{"compound": "Sc2O2Se", "space_group": "#164", "method": "an optimally tuned hybrid (PBE-based)", "tuned short-range exact-exchange mixing parameter [%]": 31.9, "position variance ⟨r²⟩ − ⟨r⟩² of the tuning Wannier function [Å²]": 2.41}
{"compound": "SrSn3S4", "space_group": "#8", "method": "an optimally tuned hybrid (PBE-based)", "tuned short-range exact-exchange mixing parameter [%]": 27.0, "position variance ⟨r²⟩ − ⟨r⟩² of the tuning Wannier function [Å²]": 2.17}
{"compound": "YGaGeO5", "space_group": "Pbam", "method": "an optimally tuned hybrid (PBE-based)", "tuned short-range exact-exchange mixing parameter [%]": 28.2, "position variance ⟨r²⟩ − ⟨r⟩² of the tuning Wannier function [Å²]": 0.91}
{"compound": "Cu3PS4", "space_group": "#121", "method": "an optimally tuned hybrid (PBE-based)", "tuned short-range exact-exchange mixing parameter [%]": 23.8, "position variance ⟨r²⟩ − ⟨r⟩² of the tuning Wannier function [Å²]": 3.24}
{"compound": "AgAlGeSe4", "space_group": "#82", "method": "an optimally tuned hybrid (PBE-based)", "tuned short-range exact-exchange mixing parameter [%]": 31.6, "position variance ⟨r²⟩ − ⟨r⟩² of the tuning Wannier function [Å²]": 2.41}
{"compound": "Cs2PdBr4", "space_group": "P4/mmm", "method": "an optimally tuned hybrid (PBE-based)", "tuned short-range exact-exchange mixing parameter [%]": 42.3, "position variance ⟨r²⟩ − ⟨r⟩² of the tuning Wannier function [Å²]": 2.19}
{"compound": "KLiTe", "space_group": "#129", "method": "an optimally tuned hybrid (PBE-based)", "tuned short-range exact-exchange mixing parameter [%]": 46.5, "position variance ⟨r²⟩ − ⟨r⟩² of the tuning Wannier function [Å²]": 2.93}
{"compound": "NaCaAs", "space_group": "#62", "method": "an optimally tuned hybrid (PBE-based)", "tuned short-range exact-exchange mixing parameter [%]": 30.3, "position variance ⟨r²⟩ − ⟨r⟩² of the tuning Wannier function [Å²]": 3.33}
{"compound": "La3SbSe3", "space_group": "Cc", "method": "an optimally tuned hybrid (PBE-based)", "tuned short-range exact-exchange mixing parameter [%]": 21.0, "position variance ⟨r²⟩ − ⟨r⟩² of the tuning Wannier function [Å²]": 5.38}
{"compound": "sulvanite Cu3NbSe4", "method": "an optimally tuned hybrid (PBE-based)", "tuned short-range exact-exchange mixing parameter [%]": 25.7, "position variance ⟨r²⟩ − ⟨r⟩² of the tuning Wannier function [Å²]": 2.59}
{"compound": "Ta9O21(AsO4)", "space_group": "#82", "method": "an optimally tuned hybrid (PBE-based)", "tuned short-range exact-exchange mixing parameter [%]": 24.5, "position variance ⟨r²⟩ − ⟨r⟩² of the tuning Wannier function [Å²]": 1.18}
{"compound": "PbCdTeO6", "space_group": "P312", "method": "an optimally tuned hybrid (PBE-based)", "tuned short-range exact-exchange mixing parameter [%]": 22.2, "position variance ⟨r²⟩ − ⟨r⟩² of the tuning Wannier function [Å²]": 0.89}